Calculated properties

bare Ir(111) versus amorphous SiO2 with 4.1 OH per nm², initial uptake of RuO4 with no inhibitor, precursor at 10 Pa by transition-state theory on r²SCAN+rVV10 (no better than guessing on published processes) (remark: this method missed its lab check on sticking probabilities; first steps on ideal surfaces, not a film's selectivity; one patch of a glass that a learned potential made; the limits are for a further step that takes 1 s or no time; the slab has a lower form; this approach missed its lab check on selectivity; uptake on Ir(111) may be too high) => lower limit of log10 of the uptake rate on Ir(111) over that on SiO2 (150 °C) 11.3, lower limit of log10 of the uptake rate on Ir(111) over that on SiO2 (250 °C) 10.0, lower limit of log10 of the uptake rate on Ir(111) over that on SiO2 (350 °C) 9.1, upper limit of log10 of the uptake rate on Ir(111) over that on SiO2 (150 °C) 23.4, upper limit of log10 of the uptake rate on Ir(111) over that on SiO2 (250 °C) 22.0, upper limit of log10 of the uptake rate on Ir(111) over that on SiO2 (350 °C) 21.1